Q: What does HSE06+D3(BJ) give for SnPt₂S₄Se₂ (space group P3m1, #156) (-3% strain applied along the [11̄00] axis)?
A: The calculated band gap is 0.69 eV.

Task: estimate the r2SCAN result for KInCl₃ (space group R3, #146).
Answer: mean electronic relative permittivity 3.119 and long-wavelength refractive index (mean over directions) 1.766

Task: estimate the HSE06+BSE result for BN (space group P6̄m2, #187).
Answer: binding energy of the lowest direct exciton 0.683 eV, energy of the lowest bright exciton 5.133 eV and refractive index at 589 nm with excitons 2.177
In experiments on BN (hexagonal, P63/mmc), the exciton binding energy is 150 meV, or 0.15 eV (approximate). In experiments on BN (zincblende, F-43m), the refractive index is 2.117 (visible range).

Task: estimate the r2SCAN result for TiAg2 (space group P4/nmm).
Answer: resistivity from phonons at 300 K (in the basal plane) 15.49 μΩ cm, resistivity from phonons at 300 K (along c) 20.22 μΩ cm, electron-phonon coupling constant λ 0.616 and electrons' mean free path at 300 K 10.91 nm

Q: What does r2SCAN give for rhombohedral double perovskite Ba₂BiSbO₆?
A: The highest zone-centre vibration of the computed cell is 684.5 cm⁻¹.

Q: What does MS2 give for Ba₂SrHf₂O₇ (space group I4/mmm, #139) (remark: doubtful: it includes the strain energy of another functional's geometry)?
A: The formation energy is -3.43 eV per atom.

Task: estimate the r2SCAN result for ScYSe₃ (space group P2₁/m, #11).
Answer: hole mass (harmonic mean over directions) 0.568 m_e

Task: estimate the HSE06 result for Nb3Co4Zn (space group R-3m).
Answer: net magnetic moment 0.67 μB per atom

Q: What does r2SCAN+D3(BJ) give for In3GaTeSeS2 (space group Cm)?
A: The density is 4.949 g/cm³, the mean distance to the nearest neighbour is 2.512 Å, the lattice constant a is 17.02 Å, the lattice constant b is 3.974 Å, the lattice constant c is 6.838 Å and the β of the conventional cell is 96.56 °.

Task: estimate the HSE06 result for ScIn₃GaN₅ (space group R3m, #160) (-2.25% isotropic strain within the (0001) plane).
Answer: lattice constant a 3.365 Å, lattice constant c 42.74 Å, density 6.289 g/cm³, mean distance to the nearest neighbour 2.054 Å, shortest distance from In to its first shell of neighbours 2.108 Å and longest distance from In to its first shell of neighbours 2.166 Å

Task: estimate the LDA result for HgCdSSe (space group R3m, #160).
Answer: bulk modulus 60 GPa

Task: estimate the PBEsol result for MnFeInGa (space group Pmmm, #47).
Answer: volume 14.3 Å³ per atom